Simulation summary

Q: What does PET-OMAD-S (machine-learned potential) give for a GeSi4C(11-20) slab [P3m1] (7.2 Å film)?
A: The surface energy is 0.94 J/m^2.

Q: What does PBE give for CsSrCl3 [Cmcm]?
A: The polycrystalline shear modulus in the Voigt-Reuss-Hill approximation is 7.52 GPa, the Young's modulus E in the Hill approximation is 19.68 GPa, the Poisson's ratio from the Hill-averaged bulk and shear moduli is 0.308, the speed of sound (longitudinal, polycrystalline) is 2.985 km s⁻¹, the aggregate shear-wave velocity V_S is 1.571 km s⁻¹ and the elastic-constant Debye temperature T_D is 159.0 K.

Q: What does PBE give for the (10-10) surface of wurtzite BP [P63mc] (8.3 Å film)?
A: The E_vac − E_VBM is 5.24 eV.

Task: estimate the HSE06 result for the (11-20) surface of β-NaS [P63/mmc] (11.1 Å film).
Answer: calculated band gap 2.37 eV

Q: What does r²SCAN+D3(BJ) give for a sheet of In4Te2SeS [Cm] (1 layer) (remark: doubtful)?
A: The electron affinity (EA) is 4.04 eV.

Task: estimate the PBEsol result for a beta-BeO(001) slab (12.1 Å film).
Answer: average nearest-neighbor distance ⟨d_NN⟩ 1.592 Å, slab thickness between the outermost nuclei 10.73 Å and min. internuclear distance 1.557 Å

Task: estimate the PBEsol result for a Ta2NbC3(10-10) slab [P-3m1] (5.4 Å film).
Answer: surface energy 3.67 J/m^2

Q: What does vdW-DF-cx give for a manganese atom occupying an iron lattice site (Mn_{Fe}) in rhombohedral BiFeO3 [R3c] (1 in 6)?
A: The cell spin magnetic moment is 1 μ_B and the highest spin magnetic moment among all atomic sites is 3.748 μ_B.